Simulation summary

Compound	Case	Functional	Remark	Al 2p binding energy shift relative to the average in amorphous Al₂O₃ at 3 to 5.5 Å from the metal [eV]	Initial-state Al 2p binding-energy shift, referenced to the average in the a-Al₂O₃ at 3–5.5 Å from the metal [eV]	Final-state term of ΔEB(Al 2p) relative to the mean line 3–5.5 Å from the metal in a-Al₂O₃ [eV]
Mo(110)/a-Al₂O₃/Mo(110) stack with 6.2 extra O atoms per nm²	Al atom (bonded to 5 O at 1.77 to 1.97 Å; 5.0 Å into the amorphous Al2O3 from the electrode's outer plane) in a stack	PBEsol ΔSCF on r2SCAN geometries	atoms' shifts narrowly missed their lab check; one small model of the interface; the stack has a lower, rebuilt form; the shift's zero is unsure by a few tenths of an eV; the frozen core made Al's shifts 12% off in test molecules	0.36	0.24	0.12